First-principles data

r2SCAN run on Cu1 Hf12 Li23 O36 [C2] finished: ΔH_f = -3.0 eV per atom